1. LiGa (Fd-3m): GGA-PBEsol (remark: doubtful) mean NN distance 2.688 Å, lattice parameter along the a axis 6.207 Å, ⟨d⟩ from the Ga site to its 8 NNs 2.688 Å [observed: a = 6.195 Å (NaTl type, 300 K)]
2. ordered Ba₀.₅Sr₀.₅TiO₃ (P4mm), at the lattice parameters of SrPbTi₂O₆: GGA-PBEsol mean NN distance 2.073 Å, ⟨d⟩ from the Ba site to its 8 NNs 2.760 Å